monoclinic HfO2, Rh at an interstitial site, charge +3, atom: Rh with 6 O at 2.01 to 2.16 Å and 2 Hf at 2.59 Å, part of the defect by r2SCAN ΔSCF (remark: such values missed their lab check, which had only other elements) -> ΔEB(Rh 3d) relative to Rh_Hf (q = -1) 1.78 eV, initial-state contribution to the Rh 3d core-level shift relative to substitutional Rh on the Hf site in charge state -1 2.06 eV, final-state screening term in ΔEB(Rh 3d) relative to Rh_Hf(q = -1) -0.28 eV
α-Al2O3 (R-3c), interstitial Rh, charge +3, atom: Rh with 6 O at 1.95 to 2.06 Å and 1 Al at 2.25 Å, part of the defect by HSE06 ΔSCF on r2SCAN geometries (remark: such values missed their lab check, which had only other elements) -> ΔEB(Rh 3d) relative to Rh_Al (q = 0) 1.81 eV